Computed values

Task: estimate the scalar-relativistic r2SCAN result for a single gas-phase pair of neutral B and Tc atoms (lowest-energy state found, μ > 0 for Tc(δ+) polarity).
Answer: dipole moment (0.4 Å apart) 1.77 D, dipole moment (0.45 Å apart) 2.07 D, dipole moment (0.5 Å apart) 2.37 D, dipole moment (0.6 Å apart) 2.85 D, dipole moment (0.7 Å apart) 3.08 D and dipole moment (0.8 Å apart) 3.13 D

Q: What does scalar-relativistic r2SCAN give for a single gas-phase pair of neutral Zr and Tl atoms (lowest-energy state found, μ > 0 for Tl(δ+) polarity)?
A: The dipole moment (0.35 Å apart) is -3.70 D, the dipole moment (0.4 Å apart) is -4.17 D, the dipole moment (0.45 Å apart) is -1.07 D, the dipole moment (0.5 Å apart) is -2.23 D, the dipole moment (0.6 Å apart) is -5.79 D and the dipole moment (0.7 Å apart) is -5.42 D.